First-principles data

When hexagonal ZnTiMg14 (P-6m2) is calculated with r2SCAN (remark: metallic, and in good metals electrons carry most of the heat), the B/G ratio is 1.84, the P-wave velocity V_P is 5.86 km s⁻¹, the transverse sound velocity is 3.29 km s⁻¹, the average sound velocity is 3.66 km s⁻¹, the Θ_D is 392 K and the minimal lattice thermal conductivity (k_min) is 0.90 W/(m·K).